DFT results

monoclinic ZrO2 in P21/c, interstitial Zr, net spin 0 μB at charge +4 and 1 μB at charge +3 | HISS (remark: an unsure charge correction; the host also self-traps holes; such barriers missed their lab check, and real ones can be far lower) | classical capture barrier from the configuration-coordinate curves (hole capture at charge +3) 2.19 eV | Marcus capture barrier (hole capture at charge +3) 1.86 eV
4H-SiC in P6_3mc, Mg_{Si}–C_{i} complex, Si(k) site, total magnetization 1 μ_B (q = -1) and 0 μ_B (q = -2) | HISS (remark: such barriers missed their lab check, and real ones can be far lower) | classical capture barrier from the configuration-coordinate curves (electron capture at charge -1) 0.03 eV | Marcus capture barrier (electron capture at charge -1) 0.02 eV | Marcus capture barrier (hole capture at charge -2) 2.20 eV
wurtzite GaN in P63mc, F on N's site next to S on N's site, net spin 0 μB at charge +3 and 1 μB at charge +2, in a metastable form at charge +3 | HISS (remark: one charge is never the lowest (negative U); the pair isn't bound at some charges; one vibration describes it poorly; such barriers missed their lab check, and real ones can be far lower) | classical capture barrier from the configuration-coordinate curves (hole capture at charge +2) 0.23 eV
rutile (TiO2), point defect Co_{Ti}, μ_tot(q = 0) = 1 μB, μ_tot(q = -1) = 2 μB, q = -1 in a metastable atomic configuration | DD-r2SCAN (remark: the same atoms are lower as another defect; a lower electronic state was found; depends on the cell's size; from an extrapolated curve; such barriers missed their lab check, and real ones can be far lower) | classical capture barrier from the configuration-coordinate curves (electron capture at charge 0) 0.65 eV